Simulation summary

DFT-r2SCAN run on LuIr2Ga [Cmcm] finished: bulk modulus = 165 GPa
DFT-PBE run on V3Re [Pm-3n] finished: bulk modulus = 230 GPa